a-TiSi2O6, reaction Si-O + NH3 → Si-NH2 + H-O of one molecule with one Si-O bond, for one 1.66 Å Si–O bond chosen for a low-energy transition state, attacked Si bonded to 4 O, leaving O bonded to 1 Si and 1 Ti with a bond angle of 142° by r2SCAN+rVV10 (remark: not checked against measurements; a learned potential made the glass; other bonds change too; the search is unsure in glasses with a metal; counted from a lower form of the glass) → ΔE(free molecule + empty glass → pre-reaction complex) -0.20 eV
hydrogenated amorphous silicon, with 10% H (modelled as H12Si108), reaction Si-H + CH3OH → Si-OCH3 + H2 of one molecule with one Si-H bond, at one 1.5 Å bond picked as typical, with the attacked Si bonded to H at 1.50, Si at 2.33, Si at 2.35 and Si at 2.48 Å, and the leaving H to 1 Si by r2SCAN+rVV10 (remark: not checked against measurements; a learned potential made the glass; some cells of the glass have a lower form) → ΔE(free molecule + empty glass → pre-reaction complex) -0.20 eV
silicon-rich amorphous SiN:H containing 13 at.% hydrogen (modeled as Si52N56H16), reaction Si-N + HBr → Si-Br + H-N of one molecule with one Si-N bond, at one 1.74 Å bond picked for a low transition state and for a low product, with the attacked Si bonded to 2 N and 2 Si, and the leaving N to 1 H and 2 Si at angles of 113° and 138° to the bond by r2SCAN on r2SCAN+rVV10 geometries (remark: not checked against measurements; the glass is a bond-switching model) → ΔE(free molecule + empty glass → pre-reaction complex) 0.02 eV
amorphous SiOC (9 at.% C, no H, modeled as Si42C10O64), reaction Si-O + H2S → Si-SH + H-O of one molecule with one Si-O bond, single reaction site chosen for low ETS and low E_product, 1.67 Å bond, first shell of attacked Si: 4 O, of leaving O: 2 Si, θ(Si–O–Si) = 133° by r2SCAN+rVV10 (remark: not checked against measurements; the glass is a bond-switching model) → ΔE(free molecule + empty glass → pre-reaction complex) -0.47 eV
a-GeSe2, reaction Se-Se + HBr → Se-Br + H-Se of one molecule with one Se-Se bond, at one 2.41 Å bond picked for a low transition state, with the attacked Se bonded to 1 Ge and 1 Se, and the leaving Se to 1 Ge and 1 Se at an angle of 86° to the bond by r2SCAN+rVV10 (remark: not checked against measurements; a learned potential made the glass) → ΔE(free molecule + empty glass → pre-reaction complex) -0.31 eV
a-WO3, reaction W-O + H2O → W-OH + H-O of one molecule with one W-O bond, attack on W bonded to 6 O, cleaving one typical 1.94 Å bond to O that bridges 2 W at 121° by r2SCAN+rVV10 (remark: not checked against measurements; a learned potential made the glass; other bonds change too; its cells are open ones, with large voids; the search is unsure in glasses with a metal) → ΔE(free molecule + empty glass → pre-reaction complex) -0.98 eV
borophosphosilicate glass (Si28B6P4O75, B:P:Si = 3:2:14), reaction Si-O + HCl → Si-Cl + H-O of one molecule with one Si-O bond, attack on Si bonded to 4 O, cleaving one typical 1.6 Å bond to O that bridges 2 Si at 138° by rev-vdW-DF2 on r2SCAN+rVV10 geometries (remark: not checked against measurements; the glass is a bond-switching model) → ΔE(free molecule + empty glass → pre-reaction complex) -0.35 eV
a-InGaZnO4, reaction Ga-O + NH3 → Ga-NH2 + H-O of one molecule with one Ga-O bond, single reaction site chosen for low E_product, 1.85 Å bond, first shell of attacked Ga: 5 O, of leaving O: 1 Ga and 2 In, θ at O = 97° and 150° relative to the bond by r2SCAN on r2SCAN+rVV10 geometries (remark: not checked against measurements; a learned potential made the glass; other bonds change too; the search is unsure in glasses with a metal; includes a lasting rearrangement of the glass) → ΔE(free molecule + empty glass → pre-reaction complex) 0.08 eV
porous organosilicate glass (SiCOH) with two methyl groups to three Si (modelled as Si27C18O45H54), reaction Si-CH3 + HBr → Si-Br + CH4 of one molecule with one Si-CH3 bond, at one 1.84 Å bond picked for a low transition state, with the attacked Si bonded to 3 O and 1 C, and the leaving C to 3 H and 1 Si at angles of 111°, 111° and 111° to the bond by PBE0-D3(BJ) on r2SCAN+rVV10 geometries (remark: not checked against measurements; the glass is a bond-switching model) → ΔE(free molecule + empty glass → pre-reaction complex) -0.44 eV
a-SrTiO3, reaction Ti-O + H2 → Ti-H + H-O of one molecule with one Ti-O bond, at one 1.84 Å bond picked for a low product, with the attacked Ti bonded to 5 O, and the leaving O to 1 Ti and 4 Sr at angles of 89°, 95°, 105° and 159° to the bond by r2SCAN on r2SCAN+rVV10 geometries (remark: not checked against measurements; a learned potential made the glass; other bonds change too; the search is unsure in glasses with a metal) → ΔE(free molecule + empty glass → pre-reaction complex) 0.41 eV
hydrogenated amorphous silicon carbide (SiC:H) with 42% H (modelled as Si40C44H60), reaction Si-CH3 + CH3OH → Si-OCH3 + CH4 of one molecule with one Si-CH3 bond, at one 1.86 Å bond picked as typical, with the attacked Si bonded to 4 C, and the leaving C to 3 H and 1 Si at angles of 107°, 113° and 114° to the bond by PBE0-D3(BJ) on r2SCAN+rVV10 geometries (remark: not checked against measurements; the glass is a bond-switching model) → ΔE(free molecule + empty glass → pre-reaction complex) 0.22 eV
a-As2Se3, reaction As-Se + HF → As-F + H-Se of one molecule with one As-Se bond, attack on As bonded to 3 Se, cleaving one typical 2.4 Å bond to Se that bridges 2 As at 106° by r2SCAN on r2SCAN+rVV10 geometries (remark: not checked against measurements; a learned potential made the glass) → ΔE(free molecule + empty glass → pre-reaction complex) -0.19 eV